Task: estimate the PET-OMat-S (machine-learned potential) result for SiC (carborundum) [#194].
Answer: relative energy vs. the R3m polymorph 786.8 meV/atom